Computed values

AlLiCs₂P₂ (Ibam, No. 72) by DFT-r2SCAN → electronic permittivity by r2SCAN 5.95